Simulation summary

transition-state theory on rev-vdW-DF2//r²SCAN+rVV10 (no better than guessing on published processes) predicts that the initial uptake of RuO4 after the inhibitor pyrrole (100 Pa; a full layer wherever it stays) on bare Cu(111) versus amorphous SiO2 with 4.1 OH per nm² (precursor at 10 Pa) (remark: this method missed its lab check on sticking probabilities; first steps on ideal surfaces, not a film's selectivity; one patch of a glass that a learned potential made; the limits are for a further step that takes 1 s or no time; the slab has a lower form; this approach missed its lab check on selectivity; uptake on Cu(111) is rough; uptake on SiO2 is rough) has a lower limit of log10 of the uptake-rate ratio Cu(111)/SiO2 at 150 °C of 12.2, a lower limit of log10 of the uptake-rate ratio Cu(111)/SiO2 at 250 °C of 10.7, a lower limit of log10 of the uptake-rate ratio Cu(111)/SiO2 at 350 °C of 9.6, an upper limit of the common logarithm of the uptake rate on Cu(111) divided by that on SiO2, 150 °C of 24.7, an upper limit of the common logarithm of the uptake rate on Cu(111) divided by that on SiO2, 250 °C of 23.1 and an upper limit of the common logarithm of the uptake rate on Cu(111) divided by that on SiO2, 350 °C of 21.9.